According to HSE06 ΔSCF on r2SCAN+rVV10 geometries, a B atom (bonded to 3 Cl, and to O of the surface) of intact adsorbed BCl3 on AlN(10-10) fully covered with Al-OH and N-H groups (one OH per top Al, one H per top N) (adsorbed at an areal density of 1.08/nm²) (remark: its lab check passed, but had no case like this; the surface is metastable, as it has a lower form; a bond of the surface opens) has a core-level B 1s binding energy (from the vacuum level of the adsorbate-free surface, calibrated to one measured line) of 196.97 eV.